| formula | space group | case | functional | remark | result |
|---|---|---|---|---|---|
| hexagonal NbSi2 | P6_222, no. 180 | Au impurity, rich limits from the elemental reference phases or the onset of spontaneous vacancy formation, neglecting secondary compound phases | PBEsol on r2SCAN geometries | the same calculation in r2SCAN missed its lab check | activation energy for Si-vacancy-mediated diffusion at equilibrium under Nb-rich conditions, referenced to the most stable site 2.46 eV; equilibrium activation energy for diffusion by the Si vacancy mechanism, relative to its most stable site (Si-rich limit) 3.81 eV |
| IrSi | Pnma | dissolved Bi, rich limits set by the pure elements or spontaneous vacancies, ignoring other compounds | optB86b-vdW on r2SCAN geometries | the same calculation in r2SCAN missed its lab check; this route is in doubt | activation energy for Si-vacancy-mediated diffusion at equilibrium under Ir-rich conditions, referenced to the most stable site 3.06 eV; equilibrium activation energy for diffusion by the Si vacancy mechanism, relative to its most stable site (Si-rich limit) 4.52 eV |
| orthorhombic TiSi2 | Cmcm, no. 63 | Zn impurity, rich limits from the elemental reference phases or the onset of spontaneous vacancy formation, neglecting secondary compound phases | PBEsol on r2SCAN geometries | the same calculation in r2SCAN missed its lab check | activation energy for Si-vacancy-mediated diffusion at equilibrium under Ti-rich conditions, referenced to the most stable site 0.95 eV; equilibrium activation energy for diffusion by the Si vacancy mechanism, relative to its most stable site (Si-rich limit) 1.96 eV |